Computed values

* Ba3YFe2O9 (P-3m1): r²SCAN+U net moment 0.47 μB per atom
* In$_4$Pt$_3$Sr$_2$ (P-62m): DFT (r2SCAN) states at the Fermi level per eV per atom of its element (Sr 4d) 0.35, states at the Fermi level per eV per atom of its element (Pt 5d) 0.21, states at the Fermi level per eV per atom of its element (In 5s) 0.057, states at the Fermi level per eV per atom of its element (In 5p) 0.46
* OsSe$_2$ (C2/m): r²SCAN+rVV10 hole density of states mass 2.1 m_e, effective density of valence states at 300 K 7.8e+19 per cm³, distance to the next valence band 0.29 eV
* Ga$_4$Ni$_2$CoLa (R-3m): DFT (r2SCAN) volume 16.0 Å³ per atom
* C$_{16}$H$_{10}$N$_4$O$_4$ (P-1): r²SCAN+SOC valence spin splitting 0.00 meV, valence spin splitting coefficient α 0.00 eV Å, conduction spin splitting 0.00 meV, conduction spin splitting coefficient α 0.00 eV Å
* pyrochlore In$_2$Pt$_2$O$_7$: DFT (r2SCAN) elastic constant (C11) 379 GPa, elastic constant (C12) 144 GPa, elastic constant (C44) 105 GPa
* NbBr$_2$F$_2$ (Immm): r²SCAN+rVV10 mean Bader charge (Nb) 2.22 e, mean Bader charge (Br) -0.45 e, mean Bader charge (F) -0.66 e
* Ni2RhAu (P4/mmm): DFT (r2SCAN) unscreened plasma energy of free electrons 5.98 eV, least unscreened plasma energy over polarisations 5.62 eV, plasmonic quality −ε1/ε2 at 633 nm 0.74, sunlight absorbed by an opaque piece 27 %, daylight through a 10 nm film 21 %, width of hyperbolic range 0.00 eV
* Pd8PtAl2 (C2/m): DFT (r2SCAN) resistivity times mean free path along worst axis 19.5 ×10⁻¹⁶ Ω m²
* C$_{13}$H$_{12}$N$_4$O$_2$ (P-1): r²SCAN+rVV10 nearest neighbours (H–O) 1.00 Å, nearest neighbours (C–H) 1.08 Å, nearest neighbours (C–N) 1.31 Å, nearest neighbours (C–C) 1.36 Å, nearest neighbours (C–O) 1.36 Å
* Co$_2$Mn (Fd-3m): DFT (r2SCAN) mean Bader charge (Mn) 0.63 e, mean Bader charge (Co) -0.32 e
* NaTcO$_5$P (C2/c): DFT (r2SCAN) distance to the next valence band of its spin 0.00 eV
* Pt$_3$Pd$_2$Mo (Cmmm): DFT (r2SCAN) electrons per atom (filled shells, Mo 4d) 5.0, band centre from the Fermi level (filled shells, Mo 4d) -3.40 eV, electrons per atom (filled shells, Pd 4d) 9.2, band centre from the Fermi level (filled shells, Pd 4d) -3.20 eV, electrons per atom (filled shells, Pt 5d) 8.9, band centre from the Fermi level (filled shells, Pt 5d) -3.71 eV
* Pt$_2$ZrMg (Fm-3m): DFT (r2SCAN) plasma frequency 6.63 eV, rms Fermi velocity 7.71 ×10⁵ m/s, resistivity times mean free path 8.76 ×10⁻¹⁶ Ω m²
* La$_6$SiAs$_2$Se$_3$ (C2/m): r²SCAN+rVV10 mean Bader charge (La) 1.61 e, mean Bader charge (Si) -1.90 e, mean Bader charge (As) -1.76 e, mean Bader charge (Se) -1.42 e
* Ga$_3$ZnLa$_4$ (I4/mmm): DFT (r2SCAN) field gradient Vzz (La) 2.42 ×10²¹ V/m², field gradient's asymmetry (La) 0.22, quadrupole coupling size (La) 12.0 MHz, highest NQR line (La) 2.57 MHz, field gradient Vzz (Zn) 0.16 ×10²¹ V/m², field gradient's asymmetry (Zn) 0.00